Computed values

According to B2GP-PLYP-D3(BJ)//ωB97X-D3(BJ), the gas-phase dissociation RhOCl2 → RhCl2 + O (remark: not checked against measurements) has a bond dissociation energy at 0 K of 4.03 eV.